Crystal  Case  Functional  Remark  Ni 2p3/2 BE (vs. EF, one-point calibration to experiment) [eV]
clean (010)-oriented NiSi surface (Pnma convention, b shorter than a and c)  surface Ni atom (bonded to 4 Si, and to Br and Ti of the adsorbate; 0.3 Å above the adsorbate-free surface's top heavy atom; one of 2 alike) beside reacted TiBr4 (split into Br3Ti (on Ni and Si) and Br (on Si)), adsorption density 0.89 nm⁻²  PBEsol ΔSCF on r2SCAN+rVV10 geometries  its lab check passed, but had no case like this; the thin slab distorts; the surface is metastable, as it has a lower form; its calibration, in a metal, may not carry over; other products may be lower  852.75
bare Ni(111)  surface Ni atom (bonded to 9 Ni, and to N of the adsorbate; 0.1 Å above the adsorbate-free surface's top heavy atom; one of 3 alike) beside the adsorbed product of the step Ti(NMe2)4 → Ti(NMe2)3* + NMe2*, coverage 1.20 per nm²  PBEsol ΔSCF on r2SCAN+rVV10 geometries  its lab check passed, but had no case like this; its calibration, in a metal, may not carry over; the product may have lower forms; about the mean of a spin-split line  852.16